Calculated properties

Within TASK on r2SCAN geometries, Si3Ge (P-4m2) with Ga on 0.521% of the Si sites (1.9×10²⁰ cm⁻³) (ordered alloy, periodic array of neutral dopants, site beside 2 Si and 2 Ge, at the undoped r2SCAN lattice, site symmetry mm2, no spin-orbit coupling) (remark: not checked against measurements; another form is close in energy, and other methods may prefer it) is found to have a rigid-band EV − EF of the undoped host at the same hole density of 0.138 eV and a rigid-band DOS at EF of the host at the same p-type carrier concentration of 2.3e+21 per eV per cm³.